Simulation summary

According to v2-sregTM, SnGa2Au2Sr [#164] has a density of states within about 0.2 eV of the Fermi energy of 0.366 states/eV per atom.
According to PBEsol, PrKS2 [#166] (remark: doubtful) has a density of states within about 0.2 eV of the Fermi energy of 1.592 states/eV per atom.